- KAuCl2 (space group P6_3/mmc, No. 194), (11-20) face, 7.4 Å thick film: DFT-r2SCAN calculated band gap 3.9 eV
- SrLaAgSTe$_{2}$ (space group Cmcm), (010) slab, thickness t = 21.6 Å: HISS calculated band gap 2.0 eV